DFT results

Within HSE, PtPdRu6Si4 (space group #6) (remark: doubtful: it includes the strain energy of another functional's geometry) is found to have a formation enthalpy of -0.6 eV per atom.
Ba4Hf3TiO12 (space group #38) was studied in TM (remark: doubtful: it includes the strain energy of another functional's geometry), where its formation enthalpy equals -3.5 eV per atom.
Within HSE, VPtGa (space group #194) (remark: not the ground state; doubtful) is found to have a formation enthalpy of -0.6 eV per atom.
BaAl2TiO6 (space group #148) was studied in r²SCAN, where its formation enthalpy equals -3.3 eV per atom.
Hf3GaC (space group #221) was studied in HSE, where its formation enthalpy equals -0.5 eV per atom.
Within LDA, Hg4SnTe4Se (space group #8) (remark: doubtful: it includes the strain energy of another functional's geometry) is found to have a formation enthalpy of -0.1 eV per atom.
Co2PtNi (space group #38) was studied in SevenNet-l3i5 (machine-learned potential), where its formation enthalpy equals -0.1 eV per atom.
Within vdW-DF-cx, W4Ru3Ir (space group #42) (remark: doubtful: it includes the strain energy of another functional's geometry) is found to have a formation enthalpy of 0.0 eV per atom.
As measured, LiNbO3 (R3c) has a formation enthalpy of -1338 kJ/mol. Within mBEEF, LiNbO3 (space group #160) is found to have a formation enthalpy of -2.8 eV per atom.
Ru2Co3Ag3 (space group #25) was studied in SevenNet-l3i5 (machine-learned potential), where its formation enthalpy equals 0.5 eV per atom.
FeCoPtAu5 (space group #25) was studied in PET-OMat-S (machine-learned potential), where its formation enthalpy equals 0.1 eV per atom.
Within r²SCAN, WCu2Zn (space group P4/mmm) is found to have a formation enthalpy of 0.1 eV per atom.
Mn3STe2 (space group #156) was studied in HSE (remark: doubtful: it includes the strain energy of another functional's geometry), where its formation enthalpy equals -0.8 eV per atom.
Ta2Co6B (space group Fm-3m) (spins ferromagnetic) was studied in GGA-PBEsol, where its formation enthalpy equals -0.4 eV per atom.
Within TPSS, In2Al2PSb3 (space group P-4m2) (remark: doubtful: it includes the strain energy of another functional's geometry) is found to have a formation enthalpy of -0.1 eV per atom.
FeRhNi6 (space group #69) was studied in r²SCAN (remark: doubtful: it includes the strain energy of another functional's geometry), where its formation enthalpy equals 0.0 eV per atom.
CaAs (space group #194) (initial structure: wurtzite) was studied in LDA, where its formation enthalpy equals -0.6 eV per atom.
Ni3Li (space group I4/mmm) was studied in vdW-DF (remark: doubtful: it includes the strain energy of another functional's geometry), where its formation enthalpy equals 0.0 eV per atom.
Within r²SCAN, HgMnSeTe (space group #156) is found to have a formation enthalpy of -0.4 eV per atom.
Y3O4At (space group #123) was studied in r²SCAN, where its formation enthalpy equals -3.5 eV per atom.
Within N12, FePt2Ag (space group #123) is found to have a formation enthalpy of -0.1 eV per atom.
Within N12, ScIrAl (space group P-62m) is found to have a formation enthalpy of -0.9 eV per atom.
Fe5BPb2 (space group #140) was studied in GGA-PBEsol (remark: doubtful: it relaxed to a cell whose proportions differ from the given one's by over 8%), where its formation enthalpy equals 0.3 eV per atom.
C9H10P2 (space group P21) was studied in SCAN+rVV10 (remark: doubtful: it includes the strain energy of another functional's geometry), where its formation enthalpy equals 0.1 eV per atom.